First-principles data

potarite (PdHg) in P4/mmm, tetragonal, (110) surface plane | r²SCAN (remark: on (110), next to Pd) | DFT-r2SCAN reaction barrier for H₂S dissociation starting from the free molecule and clean surface: 0.19 eV | activation barrier Ea for H₂S(ads) dissociation calculated with the r2SCAN functional: 0.62 eV | transition-state energy ETS for dissociative adsorption of H₂S (r²SCAN): 0.189 eV
Mn3Pd7 in C2/m, (510) surface | r²SCAN (remark: on (510)) | DFT-r2SCAN reaction barrier for H₂S dissociation starting from the free molecule and clean surface: 0.00 eV
La₂Pt₄ZnSi₃ in P4̄m2, tetragonal, (112) surface plane | r²SCAN (remark: on (112), with the saddle 0.67 eV below the gas) | DFT-r2SCAN reaction barrier for H₂S dissociation starting from the free molecule and clean surface: 0.00 eV
Tm3Pd4Ge4 in Immm, (121) surface | r²SCAN (remark: on (121), with the saddle 0.69 eV below the gas) | DFT-r2SCAN reaction barrier for H₂S dissociation starting from the free molecule and clean surface: 0.00 eV
BiRhSe in P2₁3, cubic, (100) surface plane | r²SCAN (remark: on (100), with the saddle 0.19 eV below the gas) | DFT-r2SCAN reaction barrier for H₂S dissociation starting from the free molecule and clean surface: 0.00 eV
Mn₃Pt₅ in Cmmm, orthorhombic, (221) surface plane | r²SCAN (remark: on (221), with the saddle 0.38 eV below the gas) | DFT-r2SCAN reaction barrier for H₂S dissociation starting from the free molecule and clean surface: 0.00 eV
merenskyite (palladium ditelluride), (0001) surface plane | r²SCAN (remark: on (0001), next to Te) | DFT-r2SCAN reaction barrier for H₂S dissociation starting from the free molecule and clean surface: 0.90 eV | activation barrier Ea for H₂S(ads) dissociation calculated with the r2SCAN functional: 0.98 eV | transition-state energy ETS for dissociative adsorption of H₂S (r²SCAN): 0.904 eV | r²SCAN co-adsorption energy of adjacent H₂S fragments: 0.76 eV
Ca₃Ni₆SiB₂ in R3̄m, rhombohedral, (0001) surface plane | r²SCAN (remark: on (0001), with the saddle 0.60 eV below the gas) | DFT-r2SCAN reaction barrier for H₂S dissociation starting from the free molecule and clean surface: 0.00 eV
Tb₄PdZn₃ in P4/mmm, tetragonal, (104) surface plane | the study of a molecule's splitting in DFT (r2SCAN, on a path from the gas that only a learned potential relaxed) (remark: on (104)) | DFT-r2SCAN reaction barrier for H₂S dissociation starting from the free molecule and clean surface: 0.00 eV